First-principles data

DFT-r2SCAN gives the (1 0 5) facet of α-ThSi2-type lanthanum digermanide (remark: on (105), next to Ge and La) an E_ads(dissociated H2, adjacent fragments, r2SCAN) of 0.41 eV.
DFT-r2SCAN gives the (010) surface of Mg6AgGa3 (P21/m) (remark: on (010), next to Ga and Mg) an E_ads(dissociated H2, adjacent fragments, r2SCAN) of -0.15 eV.
DFT-r2SCAN predicts that the (0001) surface of Pb4Bi (R-3m) (remark: on the second side of (0001), nearest to Pb) has an E_ads(dissociated H2, adjacent fragments, r2SCAN) of 1.29 eV.
DFT-r2SCAN gives the (11-21) facet of GaCoHf (P-62m) (remark: on the HfCo side of (11−21), next to Co and Hf) an E_ads(dissociated H2, adjacent fragments, r2SCAN) of -1.91 eV.
DFT-r2SCAN predicts that the (2 0 -1) facet of PdY3Si3 (C2/m) (remark: on (20−1), next to Y) has an E_ads(dissociated H2, adjacent fragments, r2SCAN) of -0.51 eV.
DFT-r2SCAN predicts that the (1 0 0) facet of CoLuC2 (Amm2) (remark: on (100), next to Co and Lu) has an E_ads(dissociated H2, adjacent fragments, r2SCAN) of -0.66 eV.
DFT-r2SCAN predicts that the (1 0 -1) facet of Ta2SeS2 (P21/m) (remark: on (10−1), next to Ta) has an E_ads(dissociated H2, adjacent fragments, r2SCAN) of 0.71 eV.
DFT-r2SCAN gives the (1 0 0) facet of Ti2Ca3O7 (Cmc21) (remark: on (100), next to Ca and O) an E_ads(dissociated H2, adjacent fragments, r2SCAN) of -0.01 eV.
DFT-r2SCAN gives the (1 0 0) facet of perovskite TiYO3 (Pnma) (remark: on (100), next to Ti and Y) an E_ads(dissociated H2, adjacent fragments, r2SCAN) of -1.73 eV.
DFT-r2SCAN predicts that the (11-21) facet of InMgSm (P-62m) (remark: on the MgIn side of (11−21), next to In, Mg and Sm) has an E_ads(dissociated H2, adjacent fragments, r2SCAN) of -1.20 eV.
DFT-r2SCAN gives the (2 2 1) facet of Ir5Fe3 (Cmmm) (remark: on (221), next to Ir) an E_ads(dissociated H2, adjacent fragments, r2SCAN) of -1.26 eV.
DFT-r2SCAN gives the (0 1 0) facet of SnCuZr (Pnma) (remark: on (010), next to Cu and Zr) an E_ads(dissociated H2, adjacent fragments, r2SCAN) of -2.34 eV.
DFT-r2SCAN gives the (0 0 1) facet of In3AgP2Te2 (P-4m2) (remark: on (001), next to Ag and Te) an E_ads(dissociated H2, adjacent fragments, r2SCAN) of 1.80 eV.
DFT-r2SCAN gives the (0 1 0) facet of CdAg2GeTeS3 (Cm) (remark: on (010), next to Ag, Cd and S) an E_ads(dissociated H2, adjacent fragments, r2SCAN) of -0.01 eV.
DFT-r2SCAN predicts that the (0 1 0) facet of V2Li6O7 (C2/c) (remark: on (010), next to O and V) has an E_ads(dissociated H2, adjacent fragments, r2SCAN) of -1.64 eV.
DFT-r2SCAN predicts that the (20-21) facet of Zr3Hf (P63/mmc) (remark: on (20−21), next to Hf and Zr) has an E_ads(dissociated H2, adjacent fragments, r2SCAN) of -2.02 eV.